LuAlNb2O8 (space group Cm) by GGA-PBEsol → lowest Γ-point phonon frequency excluding acoustic modes (imaginary reported as negative) 83.03 cm⁻¹
Au-Cu-In-Sn compound Au₂Cu₂InSn (space group #107) by HISS → calculated energy band gap 0.0 eV
CsRbAgSb (space group Ama2), +3% biaxial strain in the (001) plane by r2SCAN meta-GGA → calculated energy band gap 1.4 eV
yttrium carbide (Y₂C) (space group #194) by PET-OMAD-S (machine-learned potential) → total-energy difference E − E_R3̄m 16.01 meV per atom